Computed values

| Compound | Space group | System | measured | Functional | Remark | Bulk elastic modulus [GPa] |
|---|---|---|---|---|---|---|
| KTlPb2Cl6 | R3 | - | - | GGA-PBEsol | - | 22 |
| monoclinic Y3Sc2GaN6 | No. 12 | - | - | MACE-MPA-0 (machine-learned potential) | - | 171 |
| tetragonal CGe13 | No. 119 | - | - | GGA-PBEsol | - | 74 |
| Y3Pt2Zn | P4/mmm | - | - | GGA-PBEsol | - | 98 |
| monoclinic Naples yellow (Pb2Sb2O7) | No. 12 | - | - | SOGGA | - | 83 |
| ZrPtGeSi | Pmn21 | - | - | PET-OMat-S (machine-learned potential) | - | 108 |
| CaBiS2Br | C2/m | - | - | rev-vdW-DF2 | - | 35 |
| tetragonal WPtCu | No. 129 | - | - | GGA-PBEsol | - | 249 |
| Li5VO5 | C2/m | - | - | CAM-B3LYP | - | 118 |
| ZrTiFe2 | P4/mmm | - | - | GGA-PBEsol | - | 188 |
| Ir2CdAl | P4/mmm | - | - | GGA-PBEsol | - | 209 |
| tetragonal Ca2ZnPtN | No. 123 | - | - | PET-OMat-S (machine-learned potential) | - | 72 |
| tetragonal Fe2Pd5Pt | No. 139 | - | - | EAM (force field) | - | 196 |
| monoclinic SnPtO4 | No. 10 | - | - | MACE-MPA-0 (machine-learned potential) | doubtful | 174 |
| trigonal KMgPCl6 | No. 149 | - | - | GGA-PBEsol | - | 18 |
| trigonal MgZn2Se3 | No. 157 | - | - | PET-OMAD-S+D3(BJ) (machine-learned potential) | - | 60 |
| hexagonal MoTaAlC | No. 187 | - | - | MACE-MPA-0 (machine-learned potential) | - | 185 |
| HgCd5Se2Te4 | P3m1 | - | - | PET-OMat-S (machine-learned potential) | - | 36 |
| rhombohedral K3Ag3Sb2 | No. 166 | - | - | PET-OMat-S+D3(BJ) (machine-learned potential) | - | 23 |
| AlRuGa | Pmmm | - | - | SevenNet-l3i5 (machine-learned potential) | - | 127 |
| cubic calcium fluoride (CaF2) | No. 225 | input symmetry Immm | bulk modulus 83 GPa (fluorite) | r²SCAN | - | 91 |
| orthorhombic MnInAl | No. 47 | - | - | GGA-PBEsol | - | 96 |
| CsNa2P | Pmmn | - | - | PBEsol+D3(BJ) | - | 20 |
| In2SbSe | P4/mmm | - | - | HISS | - | 62 |